{"formula": "baddeleyite-type hafnium oxide", "case": "Ir(Hf) center, net spin 0 μB at charge +1 and 1 μB at charge 0", "xc": "r2SCAN", "remark": "the spin is unsure; a lower electronic state was found; the host also self-traps holes; such energies were too low in their lab check", "vertical photoionization energy for hole emission from charge state +1 [eV]": 2.38}
{"formula": "sapphire (alumina)", "case": "Ru(Al) center, net spin 2 μB at charge -3 and 1 μB at charge -4, in a metastable form at charge -3", "xc": "HSE06", "remark": "one charge is never the lowest (negative U); an unsure charge correction; such energies were too low in their lab check", "E_opt (vertical), electron photoionization to the conduction band from charge -4 [eV]": 3.26, "vertical emission energy for radiative hole capture at charge state -4 [eV]": 4.85}
{"formula": "low quartz (silica)", "case": "As(Si)-Hᵢ, net spin 1 μB at charge -1 and 0 μB at charge -2, in a metastable form at charge -2", "xc": "HSE06", "remark": "it has rearranged away from the named sites; one charge is never the lowest (negative U); the pair isn't bound at some charges; such energies were too low in their lab check", "E_opt (vertical), electron photoionization to the conduction band from charge -2 [eV]": 2.00, "vertical emission energy for radiative hole capture at charge state -2 [eV]": 5.82}
{"formula": "beta-gallium oxide", "case": "C(O) center, on the O site with 3 Ga neighbours at a mean 1.87 Å, net spin 0 μB at charge +2 and 1 μB at charge +1, in a metastable form at charge +2", "xc": "r2SCAN", "remark": "one charge is never the lowest (negative U); a lower electronic state was found; the host also self-traps holes; such energies were too low in their lab check", "vertical photoionization energy for hole emission from charge state +2 [eV]": 2.00}
{"formula": "Si (silicon)", "case": "Tiᵢ center, net spin 3 μB at charge +1 and 2 μB at charge 0", "xc": "HSE06", "remark": "this level is far from its measurements; such energies were too low in their lab check", "E_opt (vertical), electron photoionization to the conduction band from charge 0 [eV]": 0.13, "vertical emission energy for radiative hole capture at charge state 0 [eV]": 1.01, "vertical photoionization energy for hole emission from charge state +1 [eV]": 1.10}
{"formula": "β-silicon nitride", "case": "As(Si) center, net spin 1 μB at charge -4 and 0 μB at charge -5", "xc": "r2SCAN", "remark": "it has rearranged away from the named sites; one charge is never the lowest (negative U); an unsure charge correction; such energies were too low in their lab check", "E_opt (vertical), electron photoionization to the conduction band from charge -5 [eV]": 1.05, "vertical emission energy for radiative hole capture at charge state -5 [eV]": 3.94}
{"formula": "AlN (aluminum nitride)", "case": "Hᵢ center, net spin 0 μB at charge +1 and 1 μB at charge 0, in a metastable form at charge +1", "xc": "r2SCAN", "remark": "one charge is never the lowest (negative U); such energies were too low in their lab check", "E_opt (vertical), electron photoionization to the conduction band from charge 0 [eV]": 4.90}
{"formula": "4H-SiC", "sg": "P63mc", "case": "P on Si's site next to interstitial H, on the quasi-cubic site of Si, net spin 0 μB at charge +2 and 1 μB at charge +1, in a metastable form at charge +1", "xc": "r2SCAN", "remark": "one charge is never the lowest (negative U); it has rearranged away from the named sites; the pair isn't bound at some charges; such energies were too low in their lab check", "E_opt (vertical), electron photoionization to the conduction band from charge +1 [eV]": 1.62, "vertical emission energy for radiative hole capture at charge state +1 [eV]": 0.99}
{"formula": "InGaZnO₄ (IGZO)", "sg": "P2/m", "case": "V(Ga)-V(O), with its cations ordered, on the O site with 2 Ga + 2 Zn neighbours at a mean 2.03 Å, net spin 1 μB at charge +2 and 2 μB at charge +1, in a metastable form at charge +1", "xc": "HSE06", "remark": "one charge is never the lowest (negative U); one charge would lose its carrier to a band; such energies were too low in their lab check", "E_opt (vertical), electron photoionization to the conduction band from charge +1 [eV]": 1.34, "vertical emission energy for radiative hole capture at charge state +1 [eV]": 1.68}
{"formula": "ordered Hf₀.₅Zr₀.₅O₂", "sg": "Pc", "case": "Ga(Hf) center, net spin 2 μB at charge +1 and 1 μB at charge 0, in a metastable form at charge 0", "xc": "DD-r2SCAN", "remark": "the same atoms are lower as another defect; the host also self-traps holes; such values missed their lab check", "vertical photoionization energy for hole emission from charge state +1 [eV]": 2.38}
{"formula": "wurtzite GaN", "sg": "P63mc", "case": "Pt on Ga's site, net spin 2 μB at charge -1 and 1 μB at charge -2", "xc": "HSE06", "remark": "such energies were too low in their lab check", "E_opt (vertical), electron photoionization to the conduction band from charge -2 [eV]": 0.98, "vertical emission energy for radiative hole capture at charge state -2 [eV]": 2.23}
{"formula": "bixbyite indium oxide", "sg": "Ia3̄", "case": "Fe(In) center, on the In site with 6 O neighbours at a mean 2.19 Å, net spin 4 μB at charge +1 and 5 μB at charge 0", "xc": "HISS", "remark": "the host also self-traps holes; such values missed their lab check", "vertical photoionization energy for hole emission from charge state +1 [eV]": 1.99}
{"formula": "monoclinic zirconia", "sg": "P2₁/c", "case": "Si(Zr) center, net spin 1 μB at charge +1 and 0 μB at charge 0, in a metastable form at charge +1", "xc": "DD-r2SCAN", "remark": "the host also self-traps holes; such values missed their lab check", "vertical photoionization energy for hole emission from charge state +1 [eV]": 2.64}
{"formula": "CuAu-I ordered In₀.₅Ga₀.₅As", "sg": "P4̄m2", "case": "V(In) center, net spin 2 μB at charge -1 and 1 μB at charge -2", "xc": "HSE06", "remark": "such energies were too low in their lab check", "E_opt (vertical), electron photoionization to the conduction band from charge -2 [eV]": 0.28, "vertical emission energy for radiative hole capture at charge state -2 [eV]": 0.34}
{"formula": "hexagonal lanthanum oxide", "sg": "P3̄m1", "case": "Zr(La) center, net spin 0 μB at charge +1 and 1 μB at charge 0, in a metastable form at charge +1", "xc": "r2SCAN", "remark": "such energies were too low in their lab check", "E_opt (vertical), electron photoionization to the conduction band from charge 0 [eV]": 1.22}